Simulation summary

MoO$_2$Cl$_2$-adsorbed hydroxylated anatase TiO$_2$ (001) surface, 4.7 terminal OH groups/nm², 0.78 intact molecules per nm² / r²SCAN+rVV10 (remark: distant slab atoms move, so it may depend on the cell's size; the real surface's reconstruction is left out) / shortest interfacial Cl-Ti bond, adsorbate Cl to substrate Ti 2.54 angstrom / shortest interfacial O-Ti bond, adsorbate O to substrate Ti 2.19 angstrom / shortest interfacial Mo-O bond, adsorbate Mo to substrate O 1.93 angstrom / largest adsorption-induced change in Mo-Cl bond length 0.250 angstrom / largest adsorption-induced change in Mo-O bond length 0.071 angstrom